First-principles data

Calculations on HfCp(NMe2)3 adsorbed on GaN(0001), with NH2 on three in four of the top Ga atoms and NH3 on the rest (coverage 0.95 per nm², intact) with RPBE-D3//r2SCAN+rVV10 (remark: not checked against measurements; the slab has an unscreened polarization field) yield an adsorption energy (negative if bound) of -0.74 eV.
Calculations on Al(CH3)3 adsorbed on the Al/Ni-terminated (110) surface of NiAl precovered with 2.4 dmap per nm² (1.64 nm² cell, dmap: 1-dimethylamino-2-propoxide) with RPBE//rev-vdW-DF2 (remark: the same calculation in rev-vdW-DF2 missed its lab check on clean surfaces; the layer has a lower arrangement that the search missed) yield an adsorption energy (negative if bound) of 0.27 eV.
With optB88-vdW//rev-vdW-DF2, we obtain for atomic I adsorbed on Ru(0001) precovered with 2.9 PF3 per nm² (1.02 nm² cell) (remark: the same calculation in rev-vdW-DF2 missed its lab check on clean surfaces) an adsorption energy (negative if bound) of -3.62 eV and a change in adsorption energy from the clean surface (positive if weaker) of -0.01 eV.
With optB88-vdW//rev-vdW-DF2, we obtain for NH3 adsorbed on Mo(321) precovered with 1.8 acac per nm² (1.67 nm² cell, acac: acetylacetonate) (remark: the same calculation in rev-vdW-DF2 missed its lab check on clean surfaces; the layer has a lower arrangement that the search missed) an adsorption energy (negative if bound) of -1.18 eV.